Computed values

hexagonal AuRhSe2 in P63/mmc, hexagonal was studied in N12, where its G_VRH equals 25.58 GPa, its E_Hill equals 70.20 GPa, its C11 equals 114.3 GPa, its C12 equals 51.51 GPa and its C13 equals 78.33 GPa. orthorhombic ordered Cd0.75Hg0.25Se0.5Te0.5 in Amm2, orthorhombic was studied in Stillinger-Weber (force field), where its G_VRH equals 22.07 GPa, its E_Hill equals 57.26 GPa, its ν_VRH equals 0.297, its polycrystalline longitudinal sound velocity equals 3.453 km/s, its polycrystalline transverse sound velocity equals 1.854 km/s and its elastic Debye temperature θD equals 196.8 K.